With harmonic transition-state theory on r2SCAN+rVV10//rev-vdW-DF2, we obtain for the reaction I2* → 2 I* on Co/Si-terminated CoSi2(110) (remark: the same calculation in rev-vdW-DF2 missed its lab check on barriers; no saddle, as the path falls straight to the products; a reactant or product has no intact minimum) a log10 of the backward rate constant in s⁻¹ (300 °C, per site at unit coverages) of -6.5. Calculations on the reaction H* + Cl* → HCl(g) (recombinative desorption) at neighbouring atoms of two dimers in one row (Ge-H and Sn-Cl) on otherwise hydrogen-terminated Ge(001) 2x1 surface (surface cell area 2.56 nm²) with RPBE//r2SCAN+rVV10 (remark: not checked against measurements) yield a reaction energy (to the separated products) of 1.45 eV. With r2SCAN molecular dynamics, we obtain for one impact of a neutral 25 eV Xe atom on clean (-111) surface of monoclinic HfO2 (θ_i = 0°, aimed at a spot 0.1 Å from the highest-lying Hf atom, trajectory line 1.69 Å from O lying at the top and 0.10 Å from Hf lying 0.9 Å below the top, T = 0 K, depth counted down from the host's highest atom, negative above it) (remark: the total energy wasn't well conserved; one trajectory, not a mean) a gain in potential energy (at 1.3 fs) of -0.03 eV, a gain in potential energy (at 11.6 fs) of -0.06 eV, a gain in potential energy (at 22.3 fs) of 0.01 eV, a gain in potential energy (at 33 fs) of 0.73 eV, a gain in potential energy (at 43.8 fs) of 5.33 eV and a gain in potential energy (at 55.7 fs) of 16.31 eV. Calculations on N on O's site with added H near the interface of amorphous Al2O3 on amorphous InGaZnO4 (0.6 Å into the amorphous InGaZnO4 from interface 2) with r²SCAN (remark: one site in one model; a metastable level in HSE06; the glass itself may hold the carrier; the passivant doesn't stay bonded at the defect; includes a wider rearrangement of the stack; an unsure charge correction; the same calculation in HSE06 missed its lab check) yield a transition level above valence band of amorphous InGaZnO4 (+6/+5) of 0.94 eV, a transition level above valence band of amorphous InGaZnO4 (+5/+4) of 0.75 eV and a transition level above valence band of amorphous InGaZnO4 (+4/+3) of 1.35 eV. With rev-vdW-DF2, we obtain for an ordered monolayer of the alkene C20H40 (Si-H* + R-CH=CH2 → Si-CH2CH2R*, R = octadecyl) on Si(110), with one H on each top Si atom (3.19 molecules per nm², 2 per cell) (remark: this kind of calculation missed its lab check; such changes were mostly too negative) a change in work function on coating (the step in the vacuum level, with no band bending) of -0.54 eV. With HSE06 on r2SCAN+rVV10 geometries, we obtain for a slab model of the orthorhombic Pca21 ZrO2 (101) surface (free-standing, 5 cation layers) (polar c axis, bare surfaces) (remark: not checked against measurements; it may have no barrier to the lower form; only metastable; the k-mesh can miss a band edge) an ionisation energy (polarization's positive face) of 5.81 eV, an ionisation energy (polarization's negative face) of 7.32 eV, an electron affinity (polarization's positive face) of 1.33 eV, an electron affinity (polarization's negative face) of 2.84 eV and a computed band gap (counting any surface states) of 4.48 eV. With LAK on r2SCAN geometries, we obtain for magnesium-doped GaAlAs2 (P-4m2) containing 3.4×10²⁰ cm⁻³ of substitutional Mg_Ga (3.12% of that sublattice) (chemically ordered alloy, periodic neutral impurities, r2SCAN lattice of the undoped host, spin-orbit coupling neglected) (remark: the same calculation in HSE06 missed its lab check) a computed change in the band gap on doping (between the host-like band edges) of 0.002 eV. With HSE06 on r2SCAN geometries, we obtain for an O atom (bonded to 2 Ga and 1 Zn at 1.85 to 1.98 Å) (the lower in coupling of 2 such) in amorphous Ga-Zn oxide (Ga:Zn = 2:1) (defect-free, quenched sample 3) (remark: such values missed their lab check; a learned potential made the glass) a quadrupole coupling C_Q of ¹⁷O of 3.81 MHz. Calculations on a freestanding Hf0.5Zr0.5O2 membrane with (101) faces and 6 cation layers, derived from the tetragonal P42/nmc polymorph (Miller indices w.r.t. a = 3.6, b = 3.6, c = 5.2 Å, alternating Hf/Zr planes, clean, 1 V_O and 1 Mg_Hf per 45 Å², subsurface dopants (cation layer 2)) with r2SCAN+rVV10 (remark: not checked against measurements; the doped film is only metastable; the k-mesh can miss a band edge) yield an ionisation energy (face near the dopants) of 6.13 eV, an ionisation energy (far face) of 7.15 eV, an electron affinity (face near the dopants) of 1.78 eV, an electron affinity (far face) of 2.79 eV and a computed band gap (counting any surface states) of 4.35 eV. Calculations on an In atom (bonded to 6 O at 2.14 to 2.34 Å) in amorphous In-Ga-Zn oxide (In:Ga:Zn = 3:2:1) (defect-free, quenched sample 6) with r²SCAN (remark: such values missed their lab check, which had only other elements; a learned potential made the glass) yield a quadrupole coupling C_Q of ¹¹⁵In of 143 MHz and a field-gradient asymmetry η of 0.73. Calculations on the Mn_{Ga}-Sn_{Ga} associate in GaN (lowest-energy configuration for each charge state) with DD-r2SCAN (remark: not checked against measurements) yield a transition level above valence band (+1/0) of 1.43 eV, a pressure coefficient of the transition level's height above the valence band (+1/0) of 15 meV/GPa and a pressure coefficient of the transition level's depth below the conduction band (+1/0) of 23 meV/GPa. With ωB97M-V/SMD//B3LYP-D4, we obtain for the aqueous cleavage of the Si-O bond of Si(CH3)(OCH3)(CH2OC(O)(C(CH3)(=CH2)))-OCH3 by acid hydrolysis with H3O⁺ (microsolvated by 3 extra waters, 1 mol/L etchant, associative route) (remark: this method missed its lab check) a Gibbs energy of the product complex relative to the separated reactants (25 °C) of 22.9 kJ/mol. Calculations on a 4-atom Sb cluster on α-cristobalite SiO2(101) with 2.4 OSiMe3 and 2.4 OH per nm² (lowest form found, unreacted with the surface) with HSE06+D3(BJ)//r2SCAN+rVV10 (remark: the same calculation in r2SCAN+rVV10 missed its lab check; an atom lies within the surface; may include a change of the surface itself; includes the cost of raising sunken adatoms to the surface) yield a binding energy per atom against isolated adatoms (positive if bound) of 2.07 eV. Calculations on an extra Mn atom in porous organosilicate glass (SiCOH) with two methyl groups to three Si (charge 0, mean over cells' lowest sites) with r²SCAN (remark: this method missed its lab check; the glass is a bond-switching model) yield a distance from Mn to its nearest atom of 1.68 Å. With r2SCAN ΔSCF on r2SCAN+rVV10 geometries, we obtain for a surface Zn atom (bonded to 3 O; 1.5 Å below the adsorbate-free surface's top heavy atom) beside intact adsorbed MoF6 on hydroxylated wurtzite ZnO(0001), with 5.6 bridging OH per nm² (coverage 0.92 per nm²) (remark: its lab check passed, but had no case like this; the slab has an unscreened polarization field; partly dissociated, with a bond stretched by over 18%; the slab's own field lowers the top's lines by roughly 0.2 eV against the substrate's; a bond of the surface opens) a core-level Zn 2p3/2 binding-energy shift (relative to the substrate's own line) of 1.06 eV and an initial-state part of the Zn 2p3/2 shift (relative to the substrate's own line) of 0.98 eV. Calculations on the band of the O-H stretch of weakly hydrogen-bonded OH bonded to two Al (the lower in wavenumber of 2 such; one mode per cell) at the reacting site before the step O-H* + O-SiMe2(NMe2)* → (O)2SiMe2* + HNMe2 (earlier: SiMe2(NMe2)2 binds at O-H and loses NMe2 as HNMe2) on α-Al2O3(0001) (hydroxylated, bridging OH: 15.3 nm⁻²) (1.4 nm² supercell) with PBEsol (remark: not checked against measurements) yield an infrared intensity (per cell, field normal to the surface) of 29 km/mol. With rev-vdW-DF2, we obtain for the reaction Al(acac)(CH3)2* → Al(CH3)2* + acac* on Al/Cu-terminated θ-CuAl2(101) (acac: acetylacetonate) (remark: this method puts whole depositions too far uphill) a reaction energy (each species adsorbed separately) of 0.41 eV. Calculations on a single Sn atom adsorbed on monolayer 1T-HfS2 with PBEsol (remark: the same calculation in r2SCAN+rVV10 missed its lab check on barriers) yield a hopping diffusion barrier in the easiest direction of 0.446 eV. With r2SCAN ΔSCF, we obtain for an In atom (with a share of the trapped electrons; neighbours O at 2.17, 2.22, 2.26, 2.29 and 2.34 Å; nearest metal In at 2.86 Å; 1.82 Å from the defect) at an O vacancy with one H 2.8 Å away (charge -1; as H on metal; the missing O was bonded to 3 In; the metals nearest to the vacant site are In at 1.6 Å, In at 1.8 Å, In at 2.3 Å, In at 3.2 Å and Ga at 3.6 Å) in amorphous InGaZnO_x (In/Ga/Zn molar ratio 3/1/1) (remark: not checked against measurements; a learned potential made the glass; it may ionize in a larger cell; metals trap two of the electrons, and in HSE06 such forms are almost never as stable as charge +1; without the cell's charged background, about 0.2 eV higher per unit of positive charge) a core-level In 3d binding-energy shift (relative to its element's mean in the defect-free film) of -0.35 eV. With RPBE//rev-vdW-DF2, we obtain for the reaction Ru(PhEt)(chd)* + O* → Ru(cyclo[CH2CHCHCHCHCH])(PhEt)* + OH* on Ru(10-15) precovered with 5.9 O per nm² (1.69 nm² cell, PhEt: ethylbenzene, chd: 1,3-cyclohexadiene) (remark: a bond is so stretched that an adsorbate may be little more than its pieces; the layer rearranges into a higher form than its reference, and a lower one may exist; the barrier may be far too high, as the path may not begin at the reactant's lowest pose; the search may have missed a lower arrangement of the layer; a lower path, on which other bonds change too, may exist; only an estimate, as no saddle converged) an activation barrier from the separately adsorbed reactants of 1.27 eV. Calculations on the elementary step SiH3N(CH3)2* → SiH2N(CH3)2* + H* on the Si termination of tetragonal MoSi2(112) at 8.1 nm⁻² Cl precoverage (1.24 nm² surface supercell) with rev-vdW-DF2 (remark: this method missed its lab check on clean surfaces' barriers; the layer has a lower arrangement that the search missed; the saddle has no imaginary mode on a rigid slab; the surface itself rearranges; may include a further rebuilding of the surface) yield an energy of the transition state relative to the gas-phase reactant of 0.98 eV. Calculations on the gas-phase dissociative ionization e⁻ + Se(NHMe)(NEtMe) → Se(NHMe) + NEtMe⁺ (rearranged) + 2 e⁻ with PBE0-D3(BJ)//ωB97X-D3(BJ) (remark: not checked against measurements) yield a thermochemical threshold energy at 0 K of 7.02 eV. With PBEsol on HSE06 geometries, we obtain for Cu on B's site in BN (space group F-43m) (charge 0, spin 1, about C2v symmetry, nucleus: Cu with 4 N at 1.79 to 1.82 Å, part of the defect and with the most spin) (remark: not checked against measurements) a quadrupole coupling eQVzz/h of ⁶³Cu of -73.3 MHz. With HSE06-D3(BJ)//r2SCAN+rVV10, we obtain for the reaction Al-N-H* + TiCl4 → Al-N-TiCl3* + HCl (next cycle's ligand exchange; following N-H* + AlMe3 → N-AlMe2* + CH4 and then N-AlMe2* + NH3 → N-AlMe(NH2)* + CH4 and then N-AlMe(NH2)* + NH3 → N-Al(NH2)2* + CH4; the grafted Al is bonded to one N and two NH2 of the surface) on NH2/NH-terminated β-Si3N4(0001) (6.0 and 6.0 nm⁻², respectively) (1.50 nm² surface cell) a computed gap of the thin slab with its surface states (before the step) of 4.17 eV, a highest occupied level of the slab (before the step, relative to vacuum) of -5.02 eV, a lowest unoccupied level of the slab (before the step, relative to vacuum) of -0.85 eV, a computed gap of the thin slab with its surface states (after the step, with any gaseous product gone) of 3.53 eV, a highest occupied level of the slab (after the step, with any gaseous product gone, relative to vacuum) of -6.59 eV and a lowest unoccupied level of the slab (after the step, with any gaseous product gone, relative to vacuum) of -3.06 eV.